Calculated properties

Task: estimate the GGA-PBEsol result for Hf2IrAl3 [R-3m].
Answer: c33 313.9 GPa, c44 106.0 GPa, unscreened plasma energy averaged over polarisation directions 3.939 eV, unscreened plasma energy in the basal plane 3.722 eV, c-axis Drude plasma frequency 4.340 eV and direction-averaged resistivity scaling figure of merit (ρ0λ) 14.41 10⁻¹⁶ Ω m²

Task: estimate the HSE result for ordered Sc0.5Al0.5N [P4/mmm, no. 123] (at 1.5 GPa).
Answer: cell volume per atom 10 A^3/atom

Q: What does SevenNet-l3i5+D3(BJ) (machine-learned potential) give for In5PAs4 [I-4m2] (-1.2% biaxial strain in the (001) plane) (remark: without LO-TO splitting)?
A: The maximum zone-center phonon frequency (no LO-TO splitting) is 324 1/cm.

Q: What does GGA-PBEsol give for TlMgZnBO3Br2 [R3, no. 146]?
A: The c13 is 22.96 GPa, the c33 is 31.69 GPa, the c44 is 5.75 GPa, the Poisson's ratio νH in the Hill approximation is 0.346, the aggregate compressional wave velocity VP is 3.545 km/s and the transverse elastic wave velocity in the polycrystal is 1.720 km/s.

Task: estimate the r²SCAN result for TiNbNi2Zn2 [P-3m1] (at 5 GPa).
Answer: density of states within about 0.2 eV of the Fermi energy 0.400 states/eV per atom

Task: estimate the r2SCAN+D3(BJ)-ATM result for BeZn3S4 [P-43m].
Answer: harmonic average of the effective mass of holes over crystal directions 0.480 m_e

Q: What does TM give for potassium rhodium telluride (KRhTe2) [R-3m, no. 166] (remark: doubtful)?
A: The harmonic average of the effective mass of holes over crystal directions is 0.596 m_e.

Q: What does GGA-PBEsol give for NiRh2Zn3 intermetallic [P4/mmm, no. 123]?
A: The calculated energy band gap is 0.0 eV.

Task: estimate the HSE result for Ba4Mg2BiAsSb2 [Pm, no. 6].
Answer: lowest zone-centre optic mode frequency (negative when imaginary) 39.92 1/cm

Q: What does r²SCAN give for zirconium carbide (Zr3C2) [C2/m, no. 12] (on the lattice of Ti3C2)?
A: The density of states within about 0.2 eV of the Fermi energy is 0.404 states/eV per atom.

Task: estimate the r²SCAN result for Ba5SrSSe3Te2 [Cm, no. 8].
Answer: harmonic average of the effective mass of holes over crystal directions 0.522 m_e, highest Γ-point phonon frequency of the simulation cell 169.6 1/cm and excess enthalpy over a mechanical mixture of C2/m Ba6SSe3Te2 and C2/m Sr6SSe3Te2 3.449 meV/atom

Q: What does rev-vdW-DF2 give for SrMg2Sn2 intermetallic [I4/mmm, no. 139] (+2.4% uniaxial strain along [110])?
A: The density of states within about 0.2 eV of the Fermi energy is 0.362 states/eV per atom, the strain energy Es is 1.860 meV/atom and the σ_uniaxial (tensile > 0) is 0.943 GPa.

Q: What does PBE0 give for Cd2OSe [I-42d, no. 122]?
A: The calculated energy band gap is 1.5 eV.

Task: estimate the GGA-PBEsol result for SiN2 [Pa-3].
Answer: calculated energy band gap 5.1 eV

Q: What does r²SCAN give for thallium lead gallium fluoride (TlPbGaF6) [P3, no. 143] (remark: without LO-TO splitting)?
A: The maximum zone-center phonon frequency (no LO-TO splitting) is 524 1/cm.

Task: estimate the HSE result for TaPtTl [F-43m].
Answer: calculated energy band gap 1.3 eV